Computed values

LiF3 [R-3m] by r2SCAN shifted to the HSE06 gap => calculated excess of the optical onset over the energy gap 0.04 eV, direct absorption edge (α = 10 μm⁻¹) 4.13 eV, direct absorption coefficient at 589 nm 0.00 per μm, limiting efficiency of a 0.5-micrometre-thick solar cell based on the direct absorption spectrum 0.0 %
AgMnO2 [Cmcm] by r2SCAN+U shifted to the HSE06 gap => calculated excess of the optical onset over the energy gap 0.52 eV, direct absorption edge (α = 10 μm⁻¹) 3.66 eV, direct absorption coefficient at 589 nm 0.00 per μm, limiting efficiency of a 0.5-micrometre-thick solar cell based on the direct absorption spectrum 7.6 %
Cd2SbCl [I-42d] by r2SCAN+rVV10 shifted to the HSE06 gap => calculated excess of the optical onset over the energy gap 0.25 eV, direct absorption edge (α = 10 μm⁻¹) 2.44 eV, direct absorption coefficient at 589 nm 7.2 per μm, limiting efficiency of a 0.5-micrometre-thick solar cell based on the direct absorption spectrum 25.3 %
CoSb2O6 (cobalt(II) antimonate) [P321] by r2SCAN+U shifted to the HSE06 gap => calculated excess of the optical onset over the energy gap 1.02 eV, direct absorption edge (α = 10 μm⁻¹) 3.63 eV, direct absorption coefficient at 589 nm 1.1 per μm, limiting efficiency of a 0.5-micrometre-thick solar cell based on the direct absorption spectrum 14.0 %
Ag2SiTeS4 [P1] by r2SCAN+rVV10 shifted to the HSE06 gap => calculated excess of the optical onset over the energy gap 0.11 eV, direct absorption edge (α = 10 μm⁻¹) 2.19 eV, direct absorption coefficient at 589 nm 4.9 per μm, limiting efficiency of a 0.5-micrometre-thick solar cell based on the direct absorption spectrum 21.1 %
Cu2Fe3V(PO4)6 [P1] by r2SCAN+U shifted to the HSE06 gap => calculated excess of the optical onset over the energy gap 0.07 eV, direct absorption edge (α = 10 μm⁻¹) 3.16 eV, direct absorption coefficient at 589 nm 0.00 per μm, limiting efficiency of a 0.5-micrometre-thick solar cell based on the direct absorption spectrum 12.3 %
AgHg2AlTe4 [I-42m] by r2SCAN+rVV10 shifted to the HSE06 gap => calculated excess of the optical onset over the energy gap 0.05 eV, direct absorption edge (α = 10 μm⁻¹) 2.03 eV, direct absorption coefficient at 589 nm 12 per μm, limiting efficiency of a 0.5-micrometre-thick solar cell based on the direct absorption spectrum 29.3 %
TlCuPdCl6 [C2] by r2SCAN+rVV10 shifted to the HSE06 gap => calculated excess of the optical onset over the energy gap 0.01 eV, direct absorption edge (α = 10 μm⁻¹) 1.85 eV, direct absorption coefficient at 589 nm 14 per μm, limiting efficiency of a 0.5-micrometre-thick solar cell based on the direct absorption spectrum 30.3 %
ZnSnAs2 (zinc tin diarsenide) [P-4m2] by r2SCAN+rVV10 shifted to the HSE06 gap => calculated excess of the optical onset over the energy gap 0.05 eV, direct absorption edge (α = 10 μm⁻¹) 1.83 eV, direct absorption coefficient at 589 nm 19 per μm, limiting efficiency of a 0.5-micrometre-thick solar cell based on the direct absorption spectrum 15.0 %
NaAg2CeCl8 [P2/m] by r2SCAN+rVV10 shifted to the HSE06 gap => calculated excess of the optical onset over the energy gap 0.16 eV, direct absorption edge (α = 10 μm⁻¹) 0.47 eV, direct absorption coefficient at 589 nm 22 per μm, limiting efficiency of a 0.5-micrometre-thick solar cell based on the direct absorption spectrum 4.4 %
Tl3NdTm2Se6 [C2/m] by r2SCAN+rVV10 shifted to the HSE06 gap (remark: 4f levels left out) => calculated excess of the optical onset over the energy gap 1.10 eV, direct absorption edge (α = 10 μm⁻¹) 3.37 eV, direct absorption coefficient at 589 nm 0.037 per μm, limiting efficiency of a 0.5-micrometre-thick solar cell based on the direct absorption spectrum 4.6 %
Na3AmBr6 [R3] by r2SCAN+rVV10 shifted to the HSE06 gap => calculated excess of the optical onset over the energy gap 0.05 eV, direct absorption edge (α = 10 μm⁻¹) 3.73 eV, direct absorption coefficient at 589 nm 0.00 per μm, limiting efficiency of a 0.5-micrometre-thick solar cell based on the direct absorption spectrum 4.8 %